At the r2SCAN meta-GGA level, triclinic BeCdGeS3O (P1, No. 1) (biaxially strained by +2% in the (010) plane, cell otherwise fixed) shows a static relative permittivity of 10.